bulk MgCl2 (R-3m), etch reaction MgCl2(s) + 2 HBr(g) → MgBr2(g) + 2 HCl(g) by HSE06-D3(BJ)//r2SCAN+rVV10 (remark: only r2SCAN+rVV10 has a lab check's verdict) -> overall ΔE per removed atom 2.56 eV
V_O–2H complex near the interface of m-HfO<sub>2</sub>(001) on a-SiO<sub>2</sub>, located in the monoclinic-phase HfO<sub>2</sub>, 0.5 Å off interface #2 by DFT (r2SCAN) (remark: one site in one model; a metastable level in HSE06; the passivant doesn't stay bonded at the defect; a nearby site is lower; a lower state of another sort isn't counted; includes a wider rearrangement of the stack; the same calculation in HSE06 missed its lab check) -> ε(+4/+3) − E<sub>VBM</sub> (monoclinic HfO<sub>2</sub>) 2.10 eV, ε(+3/+2) − E<sub>VBM</sub> (monoclinic HfO<sub>2</sub>) 0.71 eV
an isolated pair of neutral B and Ta atoms, lowest electronic state found, classical scattering by the repulsive part of the potential, Ta striking B at rest, by laboratory energy by scalar-relativistic r2SCAN (remark: not checked against measurements) -> stopping cross section due to elastic nuclear collisions at 1774 eV 469 eV Å², stopping cross section due to elastic nuclear collisions at 5322 eV 825 eV Å², stopping cross section due to elastic nuclear collisions at 17739 eV 1330 eV Å², stopping cross section due to elastic nuclear collisions at 53217 eV 1820 eV Å²
elementary step CH<sub>3</sub>C(CH)CHC(CH<sub>3</sub>)CH<sub>2</sub>O* + * → CH<sub>3</sub>C(C)CHC(CH<sub>3</sub>)CH<sub>2</sub>O* + H* on Ru(0001) by harmonic transition-state theory on optB88-vdW//rev-vdW-DF2 (remark: the same calculation in rev-vdW-DF2 missed its lab check on barriers) -> log10(k<sub>f</sub>/s⁻¹) at 200 °C 11.4, log10(k<sub>f</sub>/s⁻¹) at 300 °C 11.7, log10(k<sub>f</sub>/s⁻¹) at 400 °C 12.0, lg(k<sub>rev</sub>/s⁻¹) at 300 °C, site-normalised, unit coverages 7.8
InGaZnO<sub>4</sub> (amorphous, quench rate = 3 K/ps), In atom (bonded to 5 O; to 6 O without the defect; 1.89 Å from the defect) at an O vacancy (charge 0; the missing O was bonded to 2 In and 1 Zn; nearest metals Zn at 1.6 Å, In at 1.9 Å, In at 1.9 Å, Ga at 3.3 Å and Zn at 3.6 Å) by DFT (r2SCAN) (remark: such values missed their lab check, which had only other elements; a learned potential made the glass) -> ¹¹⁵In C_Q 137 MHz, η (EFG) 0.72
aqueous conversion of [LaCl(OH)(H2O)7]⁺ (capped square antiprismatic, singlet) to [LaCl(OH)(H2O)6]⁺ (dodecahedral, singlet), stoichiometry completed with H₂O(l) by PBE0-D3(BJ)/SMD//B3LYP-D4 with no outer waters (remark: not checked against measurements) -> ΔG⦵ at 25 °C -10.2 kJ mol⁻¹
In<sub>3</sub>Mg (Pm-3m, no. 221), (001) surface orientation, [100] transport direction, no grain boundaries, purely diffuse surface scattering by r2SCAN + a Boltzmann size-effect model (remark: not checked against measurements; its bulk resistivity comes from a calculation that missed its lab check) -> ρ(295 K) of a square wire, w = h = 5 nm 27.5 μΩ-cm, ρ(295 K) of a square wire, w = h = 10 nm 17.5 μΩ-cm, ρ(295 K) of a square wire, w = h = 20 nm 12.5 μΩ-cm
SiO on the Al/Co-terminated (110) surface of CoAl by RPBE//rev-vdW-DF2 (remark: the same calculation in rev-vdW-DF2 missed its lab check) -> chemisorption or physisorption energy (negative if bound) -2.10 eV, formation energy relative to H<sub>2</sub>O(g), SiH<sub>4</sub>(g) and H<sub>2</sub>(g) -0.74 eV
amorphous Si3N4 with 4.3 NH2 and 4.3 NH per nm², bis(ethylbenzene)molybdenum adsorbed, 1.16 nm² cell, gas at 10 Pa by transition-state theory on r2SCAN+rVV10 (remark: not checked against measurements; a structure isn't fully relaxed; crowded by its periodic images; one patch of a glass that a learned potential made; the slab has a lower form) -> log10 θ<sub>eq</sub> of the intact molecule at 250 °C, neglecting reactions -5.0
organosilicate glass (SiCOH) with one methyl group to three Si (modelled as Si30C10O55H30), reaction Si-CH3 + H2O → Si-OH + CH4 of one molecule with one Si-CH3 bond, at one 1.83 Å bond picked as typical, with the attacked Si bonded to 3 O and 1 C, and the leaving C to 3 H and 1 Si at angles of 110°, 111° and 111° to the bond by transition-state theory on r2SCAN+rVV10 (remark: not checked against measurements; the glass is a bond-switching model; no tunnelling or back reaction) -> log10 of the pre-exponential factor in s⁻¹ at 900 °C, including the zero-point contribution 11.4
elementary step Mo(NH)Cl* → MoCl* + NH* on the Mo/N termination of β-Mo<sub>2</sub>N(001) by rev-vdW-DF2 (remark: this method missed its lab check) -> reaction barrier measured from the adsorbed reactant 1.34 eV
SiO adsorbed on Mo(321) by detailed balance with unit sticking on RPBE//rev-vdW-DF2 (remark: the same calculation in rev-vdW-DF2 missed its lab check on binding energies) -> log10 k<sub>des</sub>(200 °C) in s⁻¹ -24.0, log10 k<sub>des</sub>(300 °C) in s⁻¹ -17.0, log10 k<sub>des</sub>(400 °C) in s⁻¹ -12.0
surface reaction Ti(NH)Br_ads → TiBr_ads + NH_ads at the N/Ti-terminated (100) surface of TiN by harmonic transition-state theory on optB88-vdW//rev-vdW-DF2 (remark: the same calculation in rev-vdW-DF2 missed its lab check on barriers; the saddle has no imaginary mode on a rigid slab) -> log10(k<sub>f</sub>/s⁻¹) at 200 °C -14.5, log10(k<sub>f</sub>/s⁻¹) at 300 °C -9.8, log10(k<sub>f</sub>/s⁻¹) at 400 °C -6.5, lg(k<sub>rev</sub>/s⁻¹) at 300 °C, site-normalised, unit coverages 10.6
AlN (P63mc), cleavage through a sheet of Sc on Al sites in the (10-10) plane, wurtzite structure, 1.62 Sc per nm² or 1 per 4 primitive cells of the plane, neutral cell, cut between atomic planes 1.79 Å apart, with Al and N outermost on both sides by DFT (r2SCAN) -> energy per unit area to pull the two half-crystals rigidly apart by 0.25 Å 0.553 J m⁻², energy per unit area to pull the two half-crystals rigidly apart by 0.45 Å 1.361 J m⁻², energy per unit area to pull the two half-crystals rigidly apart by 0.65 Å 2.197 J m⁻², energy per unit area to pull the two half-crystals rigidly apart by 0.9 Å 3.122 J m⁻², energy per unit area to pull the two half-crystals rigidly apart by 1.4 Å 4.416 J m⁻², energy per unit area to pull the two half-crystals rigidly apart by 2.2 Å 5.332 J m⁻²
amorphous SiO2 with 4.1 OH per nm², reaction [CH3O3S]* + Ru(tmm)(CO)3 → [CH3O3S]Ru(tmm)(CO)2* + CO (Ru(tmm)(CO)3 = tricarbonyl(trimethylenemethane)ruthenium) at a full inhibitor layer of methanesulfonic acid (bound by MeSO3H + OH* → CH3SO3* + H2O; 3.4 per nm²), less one molecule per cell,, 1.45 nm² cell, gas at 10 Pa by transition-state theory on HSE06-D3(BJ)//r2SCAN+rVV10 (remark: not checked against measurements; an unconfirmed saddle; one patch of a glass that a learned potential made; the slab has a lower form; with estimated vibrations) -> log10 k<sub>fwd</sub> (k<sub>fwd</sub> in s⁻¹, adsorbed reactant) at 250 °C -7.3
Ca2MgPd2 (Immm), (111) top surface, current in that plane and perpendicular to [1-10], single crystal with fully diffuse surfaces by r2SCAN + a Boltzmann size-effect model (remark: not checked against measurements; its bulk resistivity comes from a calculation that missed its lab check) -> ρ(295 K) of a square wire, w = h = 5 nm 39.8 μΩ-cm, ρ(295 K) of a square wire, w = h = 10 nm 23.9 μΩ-cm, ρ(295 K) of a square wire, w = h = 20 nm 15.9 μΩ-cm